Calculated properties

amorphous Al2O3 carrying chemisorbed O-Ru(EtCp)* (from Ru(EtCp)(NC4H4) + O-H*, pyrrole eliminated), 7.2 OH per nm², reaction Ru(EtCp)* + H2 → RuH(EtCp)* + H* (with that H on an atom that held the fragment), 1.11 nm² surface unit cell / ωB97M-V//r2SCAN+rVV10 (remark: not checked against measurements; one patch of a glass that a learned potential made; the precursor's own reaction is doubtful; the reference surface relaxed to a lower form; the slab has a lower form) / activation barrier (from the adsorbed state) 1.22 eV / transition-state energy (relative to the separated reactants) 0.92 eV / reaction energy (from the separated reactants to the adsorbed products) 0.75 eV
(101) surface of α-cristobalite SiO2 with an areal chlorine density of 4.9 nm⁻², reaction Cl* + HfCp(NMe2)3 → NMe2* + Hf(C5H5)Cl(NMe2)2 (HfCp(NMe2)3 = (cyclopentadienyl)tris(dimethylamido)hafnium), 1.63 nm² surface unit cell / optB88-vdW//r2SCAN+rVV10 (remark: r2SCAN+rVV10 missed its lab check on barriers; a lower path may exist) / activation barrier (from the adsorbed state) 0.91 eV / transition-state energy (relative to the separated reactants) 0.07 eV
amorphous HfO2 at 6.7 OH per nm² with surface O-WF5* formed via O-H* + WF6 → O-WF5* + HF, reaction WF5* + H2 → WHF4* + HF, 1.19 nm² surface unit cell / rev-vdW-DF2//r2SCAN+rVV10 (remark: not checked against measurements; one patch of a glass that a learned potential made; the precursor's own reaction is doubtful) / activation barrier (from the adsorbed state) 1.63 eV / transition-state energy (relative to the separated reactants) 1.53 eV / reaction energy (from the separated reactants to the adsorbed products) 0.55 eV / reaction energy (from the separated reactants to the separated products) 0.89 eV / desorption energy of the gaseous product 0.34 eV
(0001) surface of wurtzite CoO bearing 5.7 bridging OH groups per square nanometre, representing cobalt native oxide, reaction C6H11O* + H2O → C6H12O + OH* at a full inhibitor layer of 3-hexyne (bound by hexyne + H* → C6H11*; 2.8 per nm²), 1.40 nm² surface unit cell / r2SCAN+rVV10 (remark: this method missed its lab check on layers' densities and losses; a higher saddle may lie on the way; includes a rearrangement of the surface; the top comes before the co-reactant splits) / activation barrier (from the adsorbed state) 1.25 eV
amorphous TiO2 (4.1 OH/nm²) after O-H* + RuCpEt(CO)2 → O-Ru(C5H5)(CO)2* + C2H6, reaction Ru(C5H5)(CO)2* + H2 → RuH(CO)2* + CpH, 1.46 nm² surface unit cell / r2SCAN+rVV10 (remark: not checked against measurements; one patch of a glass that a learned potential made) / activation barrier (from the adsorbed state) 2.34 eV / transition-state energy (relative to the separated reactants) 2.25 eV / reaction energy (from the separated reactants to the adsorbed products) 0.60 eV / reaction energy (from the separated reactants to the separated products) 2.58 eV / desorption energy of the gaseous product 1.97 eV
clean Rh(111), reaction MoO2Cl2 → MoOCl2* + O*, 0.99 nm² surface unit cell / optB88-vdW//r2SCAN+rVV10 (remark: r2SCAN+rVV10 missed its lab check on barriers; its electronic state is in doubt; r2SCAN+rVV10's magnetism here may be an artefact) / activation barrier (from the adsorbed state) 0.74 eV / transition-state energy (relative to the separated reactants) -1.05 eV
GaN(0001) surface terminated by OH on three quarters of the top Ga and by H2O on the remaining quarter, reaction MoCl5 → MoCl5* (in which the surface's O-H bond parts), 1.05 nm² surface unit cell / rev-vdW-DF2//r2SCAN+rVV10 (remark: r2SCAN+rVV10 missed its lab check on barriers; a lower, reacted state exists; from a constrained structure, not a true saddle; includes a surface proton's move; the polar slab has an unscreened field; the slab has a lower form) / activation barrier (from the adsorbed state) 1.30 eV
bare RuO2(110) slab, reaction HfCl4 → HfCl3* + Cl*, 1.18 nm² surface unit cell / optB88-vdW//r2SCAN+rVV10 (remark: r2SCAN+rVV10 missed its lab check on barriers; its electronic state is in doubt; r2SCAN+rVV10's magnetism here may be an artefact) / activation barrier (from the adsorbed state) 0.08 eV / transition-state energy (relative to the separated reactants) -3.17 eV
amorphous InGaZnO4 surface bearing 6.9 OH groups per nm², reaction Hf(NEtMe)4 → Hf(NEtMe)3* + NEtMe* (Hf(NEtMe)4 = tetrakis(ethylmethylamido)hafnium), 2.33 nm² surface unit cell / optB88-vdW//r2SCAN+rVV10 (remark: r2SCAN+rVV10 missed its lab check on barriers; a higher saddle may lie on the way; a lower path may exist; includes a rearrangement of the surface; one patch of a glass that a learned potential made; the adsorbed molecule has a nearly broken bond; the slab has a lower form) / activation barrier (from the adsorbed state) 1.21 eV
bare TiN(100), reaction [C2H5O]* + Ru(chd)(CO)3 → [C2H5O]Ru(chd)(CO)2* + CO (Ru(chd)(CO)3 = tricarbonyl(1,3-cyclohexadiene)ruthenium) at a full inhibitor layer of ethanol (bound by EtOH → C2H5O* + ½ H2; 6.7 per nm²), 1.78 nm² cell / rev-vdW-DF2//r2SCAN+rVV10 (remark: not checked against measurements; from a constrained structure, not a true saddle; its electronic state is in doubt) / activation barrier (from the adsorbed state) 5.96 eV
bare C54-TiSi2(001), reaction C6H6N* + H2 → aniline + H* at a full inhibitor layer of aniline (bound by aniline → C6H6N* + H*; 4.5 per nm²), 1.57 nm² cell / r2SCAN+rVV10 (remark: this method missed its lab check on layers' densities and losses; the slab has a lower form) / activation barrier (from the adsorbed state) 1.04 eV / transition-state energy (relative to the separated reactants) 0.84 eV
amorphous MoO3 with 4.1 OH per nm² (a model of molybdenum's native oxide), carrying the product of O-H* + Ru(EtCp)(NC4H4) → O-Ru(EtCp)* + pyrrole, reaction Ru(EtCp)* + H2 → RuH* + EtCpH, 1.46 nm² cell / HSE06-D3(BJ)//r2SCAN+rVV10 (remark: not checked against measurements; from a constrained structure, not a true saddle; one patch of a glass that a learned potential made; the precursor's own reaction is doubtful) / activation barrier (from the adsorbed state) 0.34 eV / transition-state energy (relative to the separated reactants) 0.20 eV